DFT results

Ag3PbF7 (Cm) by r2SCAN -> average net Bader charge per Ag atom 0.81 e, average net Bader charge per Pb atom 2.46 e, average net Bader charge per F atom -0.70 e
tetragonal TlNdMo<sub>2</sub>O<sub>8</sub> (P4/nnc) by r2SCAN -> K<sub>0</sub> 53 GPa
tetragonal Y<sub>2</sub>AgIn (P4/mmm) by r2SCAN -> V/N 25.4 Å³/atom
tetragonal Ni<sub>7</sub>Sn<sub>2</sub>GeAs<sub>2</sub> (I4/mmm) by r2SCAN -> NN Ni–As separation 2.29 Å, NN Ni–Ge separation 2.51 Å, shortest Ni–Ni distance 2.51 Å, NN Ni–Sn separation 2.58 Å